Computed values

[rev-vdW-DF2] RuCl₄ adsorbed on Al-terminated RuAl(100) precovered with 22.3 Ru per nm², 1.07 nm² surface supercell (remark: the surface itself rearranges; the program warned about an electronic state; the layer rearranges into a lower form than its reference; it may split as it lands; the layer has a lower arrangement that the search missed; the layer is metastable): d_min(Ru_ads-Ru_surf) = 2.59 Å, nearest surface Ru distance from adsorbate Cl = 2.34 Å, longest Ru-Cl bond length in the adsorbate = 2.45 Å